First-principles data

Within RPBE, Ge diffusion within the Σ5 symmetric tilt grain boundary with (310) boundary plane and [001] tilt axis in fcc Rh (remark: the same calculation in r2SCAN missed its lab check; may depend on the cell's width) is found to have a migration barrier of the Ge interstitial or interstitialcy (along [001]) of 1.31 eV and a migration barrier of the Ge interstitial or interstitialcy (along [1-30]) of 1.20 eV.